With PBEsol, we obtain for a (101) film of SrNi4Sn2 (about 8 Å thick, with Cu for the outermost Ni) a calculated band gap of 0.00 eV.
With MACE-MPA-0 (machine-learned potential), we obtain for molybdenum aluminum carbide (Mo2AlC) [R3m] a formation energy of -0.19 eV/atom.
With HSE06, we obtain for the P_{Te} defect (next to 4 Hg) in Hg3ZnSeTe3 [R3m] (substituted fraction x = 1/12) a calculated gap between filled and empty levels of 0.000 eV.
With PBEsol, we obtain for the neutral V_{Ni} defect in europium nickel germanide (EuNiGe3) [I4mm] (supercell of 25 atoms) a density of states within about 0.4 eV of the Fermi level of 1.162 states/eV per atom, a spin polarisation near the Fermi level of 72.39 %, a net spin moment of the cell of 33.72 μB and a largest spin moment on one atom of 6.713 μB.
With r2SCAN, we obtain for cadmium selenide (CdSe) [P4_2/mnm] an elastic constant C11 of 42.61 GPa, an elastic constant C12 of 50.55 GPa, an elastic constant C13 of 42.40 GPa, an elastic constant C33 of 82.89 GPa and an elastic constant C44 of 11.32 GPa.
With r2SCAN, we obtain for a neutral P-on-As antisite (site 2 of 4) in Ga6PAs4Sb [Cm] (36-atom cell) a mean outward shift of the defect site's first shell of neighbours of -0.062 Å and a largest shift of a host atom of 0.068 Å.
With TM, we obtain for a vanadium atom occupying a titanium lattice site in intermetallic TiIr3 [P6_3/mmc] (substituted fraction x = 1/6) a density of states within about 0.4 eV of the Fermi level of 0.795 states/eV per atom.
Calculations on a (11-20) slab of titanium palladium nitride (Ti2PdN) [R-3m] (t_film = 8.8 Å) with HISS yield a work function of 3.32 eV.
Calculations on the (110) surface of AuInSb [F-43m] (7.1 Å film) with LDA (remark: doubtful: it includes the strain energy of another functional's geometry) yield a surface energy of 0.55 J/m2.
Calculations on V substituting for Mn in TaMn4Rh [F-43m] (1 in 16) with r2SCAN yield a substitution energy of -0.59 eV.
With r2SCAN, we obtain for the Co_{Pd} defect in intermetallic YScPd [Pnma] (substituted fraction x = 1/8) a lattice constant a of 6.923 Å, a lattice constant b of 4.679 Å, a lattice constant c of 8.376 Å, a mean distance from the doped site to its 9 nearest neighbours of 2.941 Å and a change in volume per atom of -1.242 %.
Calculations on intermetallic TaMoIr2 [P4/mmm] with HSE06 yield a density of states within about 0.4 eV of the Fermi level of 0.572 states/eV per atom.
With HISS, we obtain for the intermetallic Hf5Ru4Ni(101) surface [P4/mmm] (t_film = 12.5 Å) a work function of 3.62 eV.
With PET-OMAD-S (machine-learned potential), we obtain for the intermetallic BaMg2Au(11-20) surface [R3m] (t_film = 4.8 Å) a surface energy of 0.49 J/m2.
With HSE06, we obtain for the neutral Ir_{Mg} defect (next to 3 Ir and 5 Rh) in intermetallic Mg4IrRh3 [R-3m] (relative to the pure elements, supercell of 32 atoms) (remark: doubtful: it includes the strain energy of another functional's geometry) a formation energy of 1.36 eV.
With HSE06, we obtain for the Te_{Sb} defect (next to 4 Al) in In2Al3As3Sb2 [Imm2] (substituted fraction x = 1/10) (remark: doubtful: it includes the strain energy of another functional's geometry) a substitution energy of 0.57 eV.